Simulation summary

formula & method & remark & E$_{TS}$ − E$_{IS}$, with the adsorbed reactant as initial state [eV] \\
\hline
bond-breaking step that turns adsorbed CHOH into adsorbed COH plus hydrogen adatom on Co/Si-terminated CoSi$_{2}$(110) & r2SCAN+rVV10//rev-vdW-DF2 & the same calculation in rev-vdW-DF2 missed its lab check & 1.02 \\